## rhombohedral CuSnAsTe (R3m, No. 160)
LDA results
lowest optical phonon at the zone centre (negative if imaginary): 38.94 cm⁻¹

## NbTi2MoB4 (Amm2)
PET-MAD-S 1.6 (machine-learned potential) results
bulk modulus: 207 GPa

## β-WB (Cmcm, No. 63), +2.4% uniaxial strain along [010]
r2SCAN results
density of states within about 0.2 eV of the Fermi level: 0.392 states/eV per atom
mean Fermi velocity: 6.916 10⁵ m/s
energy relative to the unstrained cell: 6.180 meV/atom
uniaxial stress, positive in tension: 7.758 GPa

## Ti4GaC2As (P-6m2)
HSE06 results
calculated band gap: 0.0 eV

## cubic ScAlF6 (Fm-3m, No. 225)
PBEsol results
remark: doubtful
electron effective mass: 6.01 m_e

## tetragonal Cs4TlI5 (I4, No. 79)
r2SCAN results
remark: doubtful
hole mass (harmonic mean over directions): 2.571 m_e

## orthorhombic Zr2MgIn (Pmmm, No. 47)
PBEsol results
formation energy: -0.2 eV/atom

## monoclinic Cs3RbAu2P2 (Pm, No. 6)
vdW-DF-cx results
hole mass (harmonic mean over directions): 0.940 m_e

## tetragonal LuRuIrGa2 (I-4m2, No. 119)
PET-OMat-S (machine-learned potential) results
volume: 18 Å³/atom

## tetragonal Pt8Co2ZnHg (I4/mmm, No. 139)
PBEsol results
lowest optical phonon at the zone centre (negative if imaginary): 54.41 cm⁻¹

## rhombohedral Ge5STe4 (R-3m, No. 166)
PBEsol results
volume: 24 Å³/atom

## tetragonal Ni2AuCd (P4/mmm, No. 123)
HSE06 results
formation energy: 0.1 eV/atom